Calculated properties

ωB97M-V/SMD//B3LYP-D4 predicts that the aqueous cleavage of the Si-O bond of Si(CH=CH2)(OH)2-OSiH3 (a cluster model of a low-k film or a silane's monolayer) by water (helped by H3PO4) (with 3 extra explicit water molecules and 1 M etchant, via an associative route) (remark: this method missed its lab check) has a free energy of the product complex with respect to the isolated reactants at 25 °C of 35.5 kJ/mol.